DFT results

Task: estimate the r2SCAN result for tetragonal Sc2Mg2Hf (I4/mmm).
Answer: width of hyperbolic range 0.00 eV and mean interband ε2 from 800 to 2500 nm 41

Task: estimate the r2SCAN+rVV10 result for orthorhombic Bi2CuTiS5 (Cmc21).
Answer: site moments (Ti) 0.28 μB